{"formula": "NaCaP", "sg": "No. 216", "xc": "HSE06 hybrid DFT", "calculated band gap [eV]": 2.58}
{"formula": "LuRuC", "sg": "No. 131", "xc": "r2SCAN+rVV10", "charge-current spin polarization Pj (majority spin positive) [%]": 2, "square root of the Fermi-surface average of v_F² [10⁵ m/s]": 5.49, "min. plasma freq. over all directions [eV]": 3.46, "ρ0λ [10⁻¹⁶ Ω m²]": 12.2, "ρ × λ (best axis) [10⁻¹⁶ Ω m²]": 9.9, "worst-axis ρλ product [10⁻¹⁶ Ω m²]": 22.8}
{"formula": "ZrAgSn", "sg": "No. 186", "xc": "DFT (PBEsol)", "phonon-limited resistivity along the most conductive direction at room temperature [uOhm cm]": 28.97, "resistivity anisotropy ρ_max/ρ_min": 5.06, "phonon-limited electrical resistivity at 77 K from the Ziman formula [uOhm cm]": 12.50, "phonon-limited temperature coefficient of resistivity α (300 K) [% per K]": 0.35, "Drude scattering time τ at room temperature [fs]": 10.0, "ħω_p (PBEsol) [eV]": 2.80}
{"formula": "LiPtH2", "sg": "No. 141", "xc": "r2SCAN meta-GGA", "formation enthalpy [eV per atom]": -0.35}
{"formula": "MoTc2Ge", "sg": "No. 225", "xc": "phonons alone in r2SCAN, at 300 K", "electron mean free path λ (300 K) [nm]": 3.6}
{"formula": "marcasite-type iron diphosphide", "sg": "No. 58", "xc": "r2SCAN meta-GGA", "total (electronic + ionic) dielectric constant": 30.4}
{"formula": "NiRhIr6", "sg": "No. 225", "xc": "r2SCAN meta-GGA", "maximum atomic magnetic moment μ_max [μB]": 1.13, "saturation magnetisation μ_0M_s [T]": 0.28, "magnitude of the spin polarisation P at the Fermi energy [%]": 10, "energy of the lowest non-ferromagnetic order relative to the ferromagnetic state [meV per magnetic atom]": 187}
{"formula": "Cs2BaF4", "sg": "No. 139", "xc": "r2SCAN+rVV10", "remark": "without LO-TO splitting", "highest Γ-point phonon frequency [1/cm]": 342}
{"formula": "KSCl5", "sg": "No. 5", "xc": "time-dependent LDA", "energy loss at the strongest EEL peak by time-dependent density functional theory [eV]": 22.6}
{"formula": "Tb2CdO2Cl4", "sg": "P-3m1", "xc": "HSE06 hybrid DFT", "remark": "4f levels left out", "calculated direct gap Eg^dir [eV]": 5.53}
{"formula": "TiRuB", "sg": "No. 189", "xc": "PET-OMAD", "isochore slope dP/dT at room temperature computed with a machine-learned force field [MPa/K]": 5.79}
{"formula": "OsSbP", "sg": "No. 14", "xc": "r2SCAN+rVV10", "density [g/cm3]": 10.62, "E_coh per atom [eV per atom]": 5.24}